DFT results

At the MACE-MPA-0 (machine-learned potential) level, ordered In0.5Ga0.5ScO3 (R3) shows a shear modulus (Hill average) of 72.60 GPa, a Young's modulus (Hill average) of 190.2 GPa, an elastic constant C11 of 281.7 GPa, an elastic constant C12 of 138.5 GPa, an elastic constant C13 of 104.0 GPa and an elastic constant C33 of 249.8 GPa.